Calculated properties

HSE06 hybrid DFT predicts that orthorhombic Ca₃GeO₆ in No. 36 has a theoretical least direct gap of 4.40 eV and a theoretical band gap with spin-orbit coupling of 4.39 eV.